compound  space group  method  polycrystalline transverse sound velocity [km/s]  Debye characteristic temperature from elastic data [K]
Li4Al4SiGe3  P-43m  PET-OMAD-S (machine-learned potential)  3.883  491.5
BaAu₂SnS₄  I222, orthorhombic  DFT-PBEsol  1.281  146.0
LiCu₂VSeS₃  Cm, monoclinic  PET-OMat-S (machine-learned potential)  2.029  239.4
Sc2Cu2S2TeSe  Cm  SevenNet-l3i5+D3(BJ) (machine-learned potential)  2.232  274.6
CdHg3SSe2Te  Cm  DFT-PBEsol  1.410  153.9
Ru₂PtNi  Pmmm, orthorhombic  DFT-PBEsol  3.155  444.7
Ca₅As₈  C2/m, monoclinic  DFT-PBEsol  2.747  311.2
ordered Cd₀.₂₅Hg₀.₇₅S₀.₂₅Se₀.₂₅Te₀.₅  Amm2, orthorhombic  Stillinger-Weber (force field)  1.575  169.2
Sn₂Ge₂RuP₄  P1, triclinic  HSE12s  3.544  431.3
Ba₄Sr₂Te₅S  Cm, monoclinic  PET-OMat-S (machine-learned potential)  1.941  187.2
ordered Ga₀.₄Al₀.₆Sb  Imm2, orthorhombic  DFT-PBEsol  2.504  269.7
W₂Cr₃Mo  Amm2, orthorhombic  PET-OMat-S (machine-learned potential)  3.027  418.8
Mg₂Cd₃ZnSe₆  C222, orthorhombic  DFT-PBEsol  1.857  208.9
ordered CsSbS₀.₅TeSe₀.₅  P1, triclinic  DFT-PBEsol  0.935  90.70
KTlZn₂F₆  Fm-3m, cubic  PET-MAD-S 1.6 (machine-learned potential)  2.427  338.6
Y₂OS₂  Ibam, orthorhombic  DFT-PBEsol  3.100  387.9